Calculated properties

Calculations on MoF6 adsorbed on ZnO(0001) (wurtzite, hydroxylated, bridging OH 5.6/nm²) (1.08 nm² surface unit cell, gas-phase pressure of 10 Pa) with transition-state theory on rev-vdW-DF2//r2SCAN+rVV10 (remark: not checked against measurements; includes a rearrangement of the surface; the polar slab has an unscreened field) yield a lg θeq for molecular adsorption at 250 °C, with no reactions considered of 0.0.
With rev-vdW-DF2//r2SCAN+rVV10, we obtain for the reaction O-H* + MoO2(acac)2 → O-MoO(OH)(acac)2* (MoO2(acac)2 = bis(acetylacetonato)dioxomolybdenum) on Cu2O(100) with 5.6 bridging OH per nm² (a model of copper's native oxide) (1.43 nm² cell) (remark: not checked against measurements) a reaction energy from the separated reactants to the adsorbed products, with the surface annealed of -1.18 eV.
Calculations on the reaction O-H* + HfCpCl3 → O-HfCl3* + CpH (HfCpCl3 = trichloro(cyclopentadienyl)hafnium) at a full inhibitor layer of butanethiol (bound by BuSH + OH* → C4H9S* + H2O; 3.3 per nm²), less one molecule per cell, on a-HfO2 slab with 6.7 surface OH per nm² (1.19 nm² surface unit cell, gas-phase pressure of 10 Pa) with transition-state theory on HSE06-D3(BJ)//r2SCAN+rVV10 (remark: not checked against measurements; one patch of a glass that a learned potential made; with estimated vibrations) yield a log10(k/s⁻¹) from the adsorbed state at 250 °C of -3.3.
With r2SCAN+rVV10, we obtain for the reaction C2H5S* → C2H4 + SH* at a full inhibitor layer of diethyl sulfide (bound by Et2S → C2H5S* + C2H5*; 2.5 per nm²) on clean (0001) surface of ruthenium (lateral cell area: 1.57 nm²) (remark: the reference surface relaxed to a lower form) a final-state (FS) bond length of the new H–S bond of 1.38 Å.
Calculations on MoO2Cl2 adsorbed on a full inhibitor layer of (dimethylamino)trimethylsilane (bound by SiMe3(NMe2) → SiC5H14N* + ½ H2; 1.9 per nm²), less one molecule per cell, on clean (110) surface of copper (1.08 nm² surface unit cell, gas-phase pressure of 10 Pa) with transition-state theory on optB88-vdW//r2SCAN+rVV10 (remark: not checked against measurements; with estimated vibrations) yield a lg θeq for molecular adsorption at 400 °C, with no reactions considered of 0.0.
Calculations on the reaction Mo(cht)(CO)2* + H2 → Mo(cht)(CO)2(H2) (which leaves the surface) on β-Si3N4(0001) with 6.0 OH and 6.0 NH per nm², carrying the product of Mo(cht)(CO)3 → Mo(cht)(CO)2* + CO (1.50 nm² surface unit cell, gas-phase pressure of 10 Pa) with transition-state theory on ωB97M-V//r2SCAN+rVV10 (remark: not checked against measurements; the precursor's own reaction is doubtful; the slab has a lower form) yield an Arrhenius Ea of the reaction from the adsorbed state at 250 °C of 0.66 eV, a log10(k/s⁻¹) from the adsorbed state at 250 °C of 5.2, a log10 kr (reverse reaction, kr in s⁻¹) at 250 °C of 7.3, an Arrhenius activation energy for product desorption into the gas phase at 250 °C of 0.63 eV, a decadic logarithm of the rate constant for release of the gaseous product from the surface in s⁻¹ at 250 °C of 11.8 and a log10 of the reactive sticking probability at 250 °C of -7.5.
With transition-state theory on ωB97M-V//r2SCAN+rVV10, we obtain for the reaction Co(C5H5)* + H2 → CoH* + CpH on methylated amorphous SiO2 (a model of SiOCH), with 2.8 Si-CH3 and 1.4 OH per nm², carrying the product of O-H* + CoCp2 → O-Co(C5H5)* + CpH (1.45 nm² surface unit cell, gas-phase pressure of 10 Pa) (remark: not checked against measurements; a spin crossing wasn't calculated; one patch of a glass that a learned potential made; the precursor's own reaction is doubtful; the product can fall back, so it assumes a further step that takes 1 s; the slab may have a lower form) a log10 of the site-normalized net reaction rate in s⁻¹ at 150 °C, with competing channels neglected of -16.0, a log10 of the site-normalized net reaction rate in s⁻¹ at 250 °C, with competing channels neglected of -11.6, a log10 of the site-normalized net reaction rate in s⁻¹ at 350 °C, with competing channels neglected of -9.1 and a log10 of the site-normalized net reaction rate in s⁻¹ at 450 °C, with competing channels neglected of -7.6.
Calculations on the initial uptake of dichlorobis(cyclopentadienyl)hafnium with no inhibitor on bare cubic TaN(100), distorted versus amorphous SiO2 with 4.1 OH per nm² (precursor supplied at 10 Pa) with transition-state theory on r2SCAN+rVV10 (no better than guessing on published processes) (remark: this method missed its lab check on sticking probabilities; first steps on ideal surfaces, not a film's selectivity; one patch of a glass that a learned potential made; the limits are for a further step that takes 1 s or no time; the reference surface relaxed to a lower form; the slab has a lower form; this approach missed its lab check on selectivity; uptake on SiO2 may be too low; uptake on TaN(100) may be too high) yield a lower end of the estimated range of log10 of the TaN(100) versus SiO2 uptake-rate ratio at 150 °C of 0.0 and an upper limit of the base-10 logarithm of the uptake rate on TaN(100) relative to SiO2 at 150 °C of 2.0.
With transition-state theory on rev-vdW-DF2//r2SCAN+rVV10, we obtain for the reaction O-H* + Ru(dmbd)(CO)3 → O-Ru(CO)3(dmbd·H)* (Ru(dmbd)(CO)3 = tricarbonyl(2,3-dimethylbutadiene)ruthenium) on hydroxylated rutile SnO2(110) with terminal and bridging OH at 4.7 and 4.7 per nm² respectively (1.29 nm² surface unit cell, gas-phase pressure of 10 Pa) (remark: this method missed its lab check on sticking probabilities; other bonds change too; sensitive to the slab's thickness; the saddle may be that of another motion; with estimated vibrations) an Arrhenius Ea of the reaction from the adsorbed state at 250 °C of 1.18 eV, a log10(k/s⁻¹) from the adsorbed state at 250 °C of 0.5, a log10 kr (reverse reaction, kr in s⁻¹) at 250 °C of 4.7 and a log10 of the site-normalized forward reaction rate in s⁻¹ at 250 °C, treating the reaction as irreversible of -8.9.
With transition-state theory on rev-vdW-DF2//r2SCAN+rVV10, we obtain for the reaction MoO2Br2 → MoO2Br* + Br* at a full inhibitor layer of bis(dimethylamino)dimethylsilane (bound by SiMe2(NMe2)2 → SiC4H12N* + C2H6N*; 1.3 per nm²) on clean (110) surface of tungsten (1.48 nm² surface unit cell, gas-phase pressure of 10 Pa) (remark: not checked against measurements; a lower path may exist; from a constrained structure, not a true saddle; other bonds change too; the inhibitors move aside, over an unknown barrier; the top may be a constrained point on the way into the layer; with estimated vibrations) a log10 of the site-normalized net reaction rate in s⁻¹ at 250 °C, with competing channels neglected of 1.2, a log10 of the site-normalized net reaction rate in s⁻¹ at 400 °C, with competing channels neglected of 0.7 and a log10 of the site-normalized net reaction rate in s⁻¹ at 550 °C, with competing channels neglected of 0.4.
Calculations on the reaction Ru(tmm)(CO)3 → Ru(tmm)(CO)2* + CO (Ru(tmm)(CO)3 = tricarbonyl(trimethylenemethane)ruthenium) at a full inhibitor layer of butylphosphonic acid (bound by BuPO3H2 + OH* → PC4H10O3* + H2O; 3.8 per nm²), less one molecule per cell, on disordered RuO2 layer on Ru(0001), with 3.8 OH per nm² (a model of ruthenium's native oxide) (1.57 nm² cell, gas at 10 Pa) with transition-state theory on optB88-vdW//r2SCAN+rVV10 (remark: not checked against measurements; from a constrained structure, not a true saddle; its electronic state is in doubt; one patch of a glass that a learned potential made; the reference layer relaxed to a lower form; with estimated vibrations) yield a log10(k/s⁻¹) from the adsorbed state at 250 °C of -22.2.
Calculations on the reaction C4H12NSi* + H2 → C4H13NSi + H* at a full inhibitor layer of bis(dimethylamino)dimethylsilane (bound by SiMe2(NMe2)2 + H* → SiC4H12N* + C2H7N; 2.8 per nm²) on wurtzite CoO(0001) with 5.7 bridging OH per nm² (a model of cobalt's native oxide) (1.40 nm² cell, gas at 10 Pa) with transition-state theory on rev-vdW-DF2//r2SCAN+rVV10 (remark: r2SCAN+rVV10 missed its lab check on layers' densities and losses; a higher saddle may lie on the way; this method nearly closes the oxide's gap; with estimated vibrations) yield a log10 of the site-normalized net reaction rate in s⁻¹ at 150 °C, with competing channels neglected of -22.8, a log10 of the site-normalized net reaction rate in s⁻¹ at 250 °C, with competing channels neglected of -17.9, a log10 of the site-normalized net reaction rate in s⁻¹ at 350 °C, with competing channels neglected of -14.6 and a log10 of the site-normalized net reaction rate in s⁻¹ at 450 °C, with competing channels neglected of -12.2.
With HSE06-D3(BJ)//r2SCAN+rVV10, we obtain for the reaction [C5H4N]H* + Hf(NMe2)4 → [C5H4N]Hf(NMe2)3* + HNMe2 (Hf(NMe2)4 = tetrakis(dimethylamido)hafnium) at a full inhibitor layer of pyridine (bound by pyridine → C5H4N* + H*; 2.0 per nm²) on amorphous MoO3 with 4.1 OH/nm² (model of the native oxide on Mo) (lateral cell area: 1.46 nm²) (remark: not checked against measurements; a structure isn't fully relaxed; its electronic state is in doubt; one patch of a glass that a learned potential made) a reaction energy from the separated reactants to the adsorbed products of -1.68 eV and a reaction energy from the separated reactants to the separated products of -1.21 eV.
Calculations on the reaction [C2H5S]* + MoCl5 → Cl* + [C2H5S]MoCl4* at a full inhibitor layer of diethyl disulfide (bound by Et2S2 → 2 C2H5S*; 2.8 per nm²), less one molecule per cell, on pristine (100) surface of TiN (1.78 nm² surface unit cell, gas-phase pressure of 10 Pa) with transition-state theory on r2SCAN+rVV10 (remark: not checked against measurements; from a constrained structure, not a true saddle; with estimated vibrations) yield a log10 of the reactive sticking probability at 400 °C of 0.0.
With r2SCAN+rVV10, we obtain for the reaction Ge-H* + PH2(tBu) → Ge-PH2* + isobutane (PH2(tBu) = (tert-butyl)phosphine) on H-terminated Si0.5Ge0.5(100)-(2×1) (one H per dimer atom) (lateral cell area: 1.22 nm²) (remark: a structure isn't fully relaxed; one random arrangement of the alloy) a dTS(H–C) of the bond formed in the reaction of 1.64 Å, a dTS(P–Ge) of the bond formed in the reaction of 2.85 Å, a Ge–H separation at the saddle point for the bond that breaks of 1.71 Å, a P–C separation at the saddle point for the bond that breaks of 2.65 Å and a lower bound on the imaginary frequency along the reaction coordinate at the transition state of 946 cm-1.
Calculations on tetrakis(dimethylamido)hafnium adsorbed on a full inhibitor layer of butanethiol (bound by BuSH + NH2* → C4H9S* + NH3; 3.4 per nm²) on NH2/H-terminated Si(100)-(2×1) (one of each per dimer, all NH2 on the same side of the dimer row) (lateral cell area: 1.18 nm²) with r2SCAN+rVV10 yield a minimum molecule–inhibitor H–H distance of 2.00 Å and an elevation of the precursor's Hf above the highest non-hydrogen atom of the undisturbed layer of 2.8 Å.
Calculations on the reaction O-H* + Ru(tmm)(CO)3 → O-Ru(CO)3(tmm·H)* (Ru(tmm)(CO)3 = tricarbonyl(trimethylenemethane)ruthenium) on GaN(0001) with 75% of the surface Ga atoms bearing OH and 25% bearing H2O (1.05 nm² surface unit cell, gas-phase pressure of 10 Pa) with transition-state theory on ωB97M-V//r2SCAN+rVV10 (remark: r2SCAN+rVV10 missed its lab check on sticking probabilities; includes a surface proton's move; other bonds change too; the polar slab has an unscreened field; the product can fall back, so it assumes a further step that takes 1 s; the slab has a lower form; with estimated vibrations) yield a log10 of the site-normalized net reaction rate in s⁻¹ at 150 °C, with competing channels neglected of -12.9, a log10 of the site-normalized net reaction rate in s⁻¹ at 250 °C, with competing channels neglected of -13.1, a log10 of the site-normalized net reaction rate in s⁻¹ at 350 °C, with competing channels neglected of -13.3 and a log10 of the site-normalized net reaction rate in s⁻¹ at 450 °C, with competing channels neglected of -13.4.
Calculations on the reaction MoCl5 → MoCl4* + Cl* at a full inhibitor layer of acetylacetone (enol) (bound by Hacac + OH* → C5H7O2* + H2O; 3.0 per nm²) on hydroxylated monoclinic ZrO2 (-111) surface with a bridging OH density of 4.5 nm⁻² (lateral cell area: 1.33 nm²) with optB88-vdW//r2SCAN+rVV10 (remark: not checked against measurements; the inhibitors move aside, over an unknown barrier; the top may be a constrained point on the way into the layer) yield an apparent activation energy relative to the separated reactants of 0.92 eV and a transition-state energy difference between the inhibited and uninhibited surfaces (inhibited − uninhibited, each at its best site) of 3.65 eV.
With RPBE//r2SCAN+rVV10, we obtain for methoxo(methyl)bis(methylcyclopentadienyl)hafnium adsorbed on clean C54-TiSi2(001) (lateral cell area: 1.57 nm²) (remark: not checked against measurements; a lower, reacted state exists; the slab has a lower form) a molecular adsorption energy (negative if bound) of 0.63 eV.
With transition-state theory on optB88-vdW//r2SCAN+rVV10, we obtain for HfCl4 adsorbed on a full inhibitor layer of (dimethylamino)trimethylsilane (bound by SiMe3(NMe2) → SiC5H14N* + H*; 2.7 per nm²) on clean CoSi2(111) terminated by a Si-Co-Si trilayer (1.10 nm² surface unit cell, gas-phase pressure of 10 Pa) (remark: not checked against measurements; with estimated vibrations) a lg θeq for molecular adsorption at 250 °C, with no reactions considered of -8.7.
Calculations on the reaction Ru(dmbd)(CO)3 → C9H9O3Ru* + H* (by C-H scission, with the H going to the surface's N; Ru(dmbd)(CO)3 = tricarbonyl(2,3-dimethylbutadiene)ruthenium) on bare cubic TaN(100), distorted (1.54 nm² cell) with RPBE//r2SCAN+rVV10 (remark: r2SCAN+rVV10 missed its lab check on barriers; a structure isn't fully relaxed; its electronic state is in doubt; the ideal slab's distortion is peculiar to this cell) yield an apparent activation energy relative to the separated reactants of 1.30 eV.
Calculations on the reaction MoO2Br* + H2 → MoHO2* + HBr on amorphous Al2O3 with 7.2 OH per nm², carrying the product of O-H* + MoO2Br2 → O-MoO2Br* + HBr (1.11 nm² surface unit cell, gas-phase pressure of 10 Pa) with transition-state theory on optB88-vdW//r2SCAN+rVV10 (remark: not checked against measurements; one patch of a glass that a learned potential made; the slab has a lower form) yield a log10 of the site-normalized net reaction rate in s⁻¹ at 150 °C, with competing channels neglected of -16.3, a log10 of the site-normalized net reaction rate in s⁻¹ at 250 °C, with competing channels neglected of -12.7, a log10 of the site-normalized net reaction rate in s⁻¹ at 350 °C, with competing channels neglected of -10.2 and a log10 of the site-normalized net reaction rate in s⁻¹ at 450 °C, with competing channels neglected of -8.5.
With transition-state theory on r2SCAN+rVV10, we obtain for the reaction MoCl5 → MoCl4* + Cl* at a full inhibitor layer of butanal (bound by butanal → C4H7O* + ½ H2; 6.1 per nm²) on clean (0001) surface of cobalt (1.47 nm² surface unit cell, gas-phase pressure of 10 Pa) (remark: not checked against measurements; a product has no bond to the surface, and might desorb; an unconfirmed saddle; the inhibitors move aside, over an unknown barrier; with estimated vibrations) a log10 kr (reverse reaction, kr in s⁻¹) at 400 °C of 0.0.
Calculations on the reaction [C4H12O3Si]* + Mo(CO)6 → [C4H12O3Si]Mo(CO)5* + CO at a full inhibitor layer of butyltrihydroxysilane (bound by Si(nBu)(OH)3 → SiC4H11O3* + ½ H2; 5.2 per nm²), less one molecule per cell, on clean (110) surface of molybdenum (lateral cell area: 1.54 nm²) with rev-vdW-DF2//r2SCAN+rVV10 (remark: not checked against measurements; from a constrained structure, not a true saddle; the reference layer relaxed to a lower form) yield an apparent activation energy relative to the separated reactants of 4.63 eV and an energy barrier with respect to the adsorbed state of 5.01 eV.